First-principles data

compound & space group & functional & calculated bandgap [eV] \\
\hline
AlSb3 & P3m1 & HSE06 & 0.30 \\
ZnGa₄Sb₄Te & P1, #1 & HSE06 & 1.03 \\
HfZr₃O₆S₂ & Pcca, #54 & HSE06 & 2.01 \\
GaVO₄ & P2₁/c, #14 & HSE06 & 5.07 \\